Simulation summary

Ta<sub>2</sub>O<sub>5</sub> in Cmmm, ε_[100] = -3%, uniaxial / PW91 (remark: doubtful) / average electron effective mass: 0.57 m_e